* AuGaTe (P21/c): r2SCAN and r2SCAN+rVV10 highest LO frequency of the IR-active modes 251 cm^-1